{"formula": "In2AgSb", "sg": "Amm2", "xc": "OFR2", "remark": "doubtful: it includes the strain energy of another functional's geometry", "enthalpy of formation [eV/atom]": 0.04}
{"formula": "Ni4In", "sg": "Imma, no. 74", "xc": "PBEsol", "enthalpy of formation [eV/atom]": -0.02}
{"formula": "PdNiSi", "sg": "P4/nmm, no. 129", "xc": "SevenNet-l3i5 (machine-learned potential)", "enthalpy of formation [eV/atom]": -0.65}
{"formula": "TaPtS4", "sg": "P2/m, no. 10", "xc": "PBEsol", "remark": "doubtful: it includes the strain energy of another functional's geometry", "enthalpy of formation [eV/atom]": -0.71}
{"formula": "B2 plutonium monosulfide", "xc": "PBEsol", "enthalpy of formation [eV/atom]": -1.68, "observed": "PuS (Fm-3m): formation enthalpy -105 kcal/mol, or -2.2766 eV/atom (298 K)"}
{"formula": "Co2CuSi2", "sg": "R3m", "xc": "HSE06", "remark": "doubtful: it includes the strain energy of another functional's geometry", "enthalpy of formation [eV/atom]": -0.03}
{"formula": "InAl5AsSb5", "sg": "P3m1, no. 156", "xc": "PBEsol", "enthalpy of formation [eV/atom]": -0.13}
{"formula": "HgMn6S7", "sg": "I-4m2, no. 119", "xc": "PBEsol", "enthalpy of formation [eV/atom]": -0.34}
{"formula": "Ag2HgSiSe2Te2", "sg": "Cm, no. 8", "case": "ordered Cm structure with 50% unlike-atom pairs", "xc": "r2SCAN", "enthalpy of formation [eV/atom]": -0.21}
{"formula": "Pb6SiGeO2", "sg": "P4/mmm", "xc": "HSE06", "enthalpy of formation [eV/atom]": 0.00}
{"formula": "Hf3TaAu8", "sg": "Immm, no. 71", "xc": "HSE06", "remark": "doubtful: it includes the strain energy of another functional's geometry", "enthalpy of formation [eV/atom]": -0.36}
{"formula": "MnFe3PtPd", "sg": "Pmm2, no. 25", "xc": "PET-OMat-S (machine-learned potential)", "enthalpy of formation [eV/atom]": -0.05}
{"formula": "Ti5NbCo6", "sg": "Immm, no. 71", "xc": "HSE06", "enthalpy of formation [eV/atom]": -0.09}
{"formula": "tetragonal rutile tin dioxide", "xc": "HSE06", "enthalpy of formation [eV/atom]": -1.73, "observed": "formation enthalpy -580.7 kJ/mol (tetragonal, 298 K)"}
{"formula": "BeHg2ZnTe4", "sg": "P-4m2, no. 115", "xc": "r2SCAN+rVV10+SOC", "enthalpy of formation [eV/atom]": -0.30}
{"formula": "Rb2CdGeSe4", "sg": "I-4, no. 82", "xc": "PBEsol", "enthalpy of formation [eV/atom]": -0.77}